Crystal; System; Theory; Remark; Result
OH-terminated amorphous SiO2 (4.1 OH nm⁻²); "reaction O-[C4H12NSi]* + MoF6 → O-MoF5* + [C4H12NSi]F at a full inhibitor layer of bis(dimethylamino)dimethylsilane (bound by SiMe2(NMe2)2 + H* → SiC4H12N* + C2H7N; 2.1 per nm²), 1.45 nm² periodic slab, gas held at 10 Pa"; transition-state theory on HSE06-D3(BJ)//r2SCAN+rVV10; "not checked against measurements; its electronic state is in doubt; one patch of a glass that a learned potential made; the slab has a lower form; with estimated vibrations"; "log10 of the site-normalized net reaction rate in s⁻¹ at 250 °C, with competing channels neglected -18.5; log10 of the site-normalized net reaction rate in s⁻¹ at 400 °C, with competing channels neglected -14.5; log10 of the site-normalized net reaction rate in s⁻¹ at 550 °C, with competing channels neglected -11.9"
InGaZnO4 in a low-density amorphous state at 5.24 g/cm³; "O atom (neighbours Zn at 1.82 Å (which has 3 O), Ga at 1.88 Å (4 O), Zn at 1.90 Å (4 O); 2.99 Å from the defect) at an O vacancy (charge 0; the missing O was bonded to 2 Ga and 1 Zn; nearest metals Ga at 1.6 Å, Ga at 1.7 Å, Zn at 2.6 Å, Ga at 3.3 Å and Zn at 3.5 Å)"; HSE06 on r2SCAN geometries; "such values missed their lab check; a learned potential made the glass"; "¹⁷O quadrupolar coupling constant C_Q 5.69 MHz; asymmetry parameter of the nuclear quadrupole interaction 0.34"
adsorbed RuOF on Ru(0001); -; rev-vdW-DF2; this method missed its lab check on binding energies; "harmonic ΔG_ads at 200 °C, 10 Pa -3.60 eV; harmonic ΔG_ads at 300 °C, 10 Pa -3.33 eV; harmonic ΔG_ads at 400 °C, 10 Pa -3.06 eV"
bare amorphous HfO2; MoO2Cl2 adsorbed, 1.19 nm² cell; optB88-vdW//r2SCAN+rVV10; "not checked against measurements; one patch of a glass that a learned potential made"; ΔE_ads for the molecularly adsorbed state (negative = stable) -2.80 eV
the reaction BBr* → B* + Br* on Mo(110); -; RPBE//rev-vdW-DF2; -; activation barrier relative to the adsorbed reactant 0.19 eV
otherwise H-covered Si(001)-2×1; band of the umbrella of CH3 bonded to Si (one mode per cell) at the reacting site after the step SiH3CH3(g) → SiH2CH3* + H* (at the two atoms of one dimer (bare Ge and bare Ge)), 2.4 nm² cell; GGA-PBEsol; "not checked against measurements; the product may have lower forms"; IR band intensity per simulation cell (electric field along the surface normal) 0.1 km/mol